First-principles data

Task: estimate the GFN1-xTB (tight binding) result for Si4Ge3Sn in Pmm2.
Answer: volume 24.0 Å³ per atom

Task: estimate the DFT-r2SCAN result for cubic perovskite strontium metasilicate ((001) biaxial strain, ε_∥ = -1.5%, ε_⊥ = 0) (remark: doubtful).
Answer: hole mass (harmonic mean over directions) 0.899 m_e

Task: estimate the DFT-PBEsol result for CoPtNi2 in I-4m2, no. 119.
Answer: volume 11.7 Å³ per atom

Q: What does DFT-r2SCAN give for In2MnSn2S6 in C2/m, no. 12?
A: The net magnetic moment is 0.45 μB per atom.